Computed values

Calculations on threefold vacancy beside Ti and Sc in HfO2 at Δμ(O) = −1.7 eV with VASP (HSE06 single points, Freysoldt) (remark: Fermi level 2 eV below the conduction edge) yield a formation energy E$_f$ of 2.64 eV.